Calculated properties

Task: estimate the HSE06 hybrid DFT result for Rh_{i} in monoclinic hafnium dioxide (P21/c) (total magnetic moment 1 μB for q = +4 and 0 μB for q = +3) (remark: an unsure charge correction; the host also self-traps holes; such energies were too low in their lab check).
Answer: vertical excitation energy from the VBM to the defect level, initial charge state +4 1.02 eV